NiPd9Sb2 in #123 by r2SCAN -> density of states within about 0.4 eV of the Fermi level 0.813 states/eV per atom, spin polarisation near the Fermi level -33.18 %, largest spin moment on one atom 1.058 μB
Cs3Rb3Bi2 in P3m1 by r²SCAN-L (remark: doubtful: it includes the strain energy of another functional's geometry) -> formation energy -0.45 eV per atom